At the PBE+D3(BJ) level, the GeSiCSn(11-20) surface (space group P3m1) (3.7 Å thick film) shows an ionization potential of 4.75 eV.

At the GGA-PBEsol level, the CuAl(11-20) surface (space group R-3m) (5.5 Å thick film) shows a work function of 4.08 eV.

According to DFT-LDA, a neutral Ge-on-Bi antisite (Ge_Bi) (site 1 of 2) in GeBi2Sb2Te7 (space group P3m1) (36-atom cell, chemical potentials of the pure elements) (remark: doubtful: it includes the strain energy of another functional's geometry) has a formation energy of 0.94 eV.

According to DFT-LDA, MnP-type WP (space group Pnma) has a density of states within about 0.2 eV of the Fermi level of 0.398 states/eV per atom.

At the GGA-PBE level, Se-site Bi (Bi_Se) in PbSnSSe (space group Pmm2) (site fraction 1/8) (remark: doubtful) shows a substitution energy of 1.72 eV.

According to GGA-PBEsol, Al2InB3SbAs5 (space group Cm) has a calculated band gap of 0.26 eV.

At the GGA-PBE level, the baddeleyite-type TaNO(001) surface (7.7 Å thick film) (remark: doubtful: it includes the strain energy of another functional's geometry) shows a surface energy of 1.52 J/m².

According to HSE, cubic K2CrF6 (space group Fm-3m) has a net magnetic moment of 0.22 μB per atom.

At the PET-OMat-S+D3(BJ) (machine-learned potential) level, LaI3 (space group R-3) shows a volume of 46.1 Å³ per atom.

At the GGA-PBE level, a neutral Te-on-S antisite in a sheet of MoSTe (36-atom cell) (remark: doubtful) shows an electron affinity of 3.37 eV.

According to PBEsol+D3(BJ), Al-site Pb (Pb_Al) in InGa2AlO6 (space group R3) (site fraction 1/4) has a net spin moment of the cell of 0.926 μB and a largest spin moment on one atom of 0.206 μB.

At the PET-OMat-S (machine-learned potential) level, the C54 TiGe2(100) surface (space group Fddd) (5.1 Å thick film) shows a surface energy of 0.92 J/m².

At the GGA-PBE level, the NiAgAl2(11-20) surface (space group R-3m) (8.4 Å thick film) (remark: doubtful: it includes the strain energy of another functional's geometry) shows a surface energy of 1.18 J/m².

At the PBE+D3(BJ) level, a 2D slab of LuTlAsCl (space group R3m) (1-layer) shows a formation energy of -1.11 eV per atom.

According to r²SCAN, the LuNbO4(110) surface (space group I41/amd) (10.1 Å thick film) (remark: doubtful: it includes the strain energy of another functional's geometry) has a surface energy of 0.91 J/m².

According to GGA-PBEsol, the B1 MnO(001) surface (8.7 Å thick film) (remark: not the ground state) has a net magnetic moment of 2.35 μB per atom.

According to GGA-PBE, In2GaAlN4 (space group P3m1) has a volume of 13.6 Å³ per atom.

At the PET-OMat-S (machine-learned potential) level, SnSi5C6 (space group Cm) shows a formation energy of -0.04 eV per atom.

According to GGA-PBEsol, RuNiAl2 (space group P4/mmm) has a lattice constant a of 2.971 Å, a lattice constant c of 5.676 Å, a density of 7.082 g/cm³, a mean distance to the nearest neighbour of 2.534 Å and a shortest distance between two atoms of 2.533 Å.

At the r²SCAN level, the RuC2(100) surface (space group Pmmn) (5.1 Å thick film) shows a mean distance to the nearest neighbour of 1.620 Å and a shortest distance between two atoms of 1.334 Å.

According to GGA-PBE, the AgCuSn(001) surface (space group I4/mmm) (12.8 Å thick film) has a work function of 4.29 eV.

At the PET-OMAD-S (machine-learned potential) level, HgZnSnSe2S2 (space group C2) shows a formation energy of -0.40 eV per atom.

At the PBE+D3(BJ) level, the (11-20) surface of Ga2AsSb (space group P3m1) (4.2 Å film) shows a calculated smallest direct gap of 1.552 eV. Measurements on bulk GaAs0.5Sb0.5 (alloy, F-43m) find a band gap of 0.81 eV.

At the GGA-PBEsol level, the (0001) surface of β-Ge3N4 (space group P63/m) (4.6 Å film) shows an electron affinity of 5.66 eV.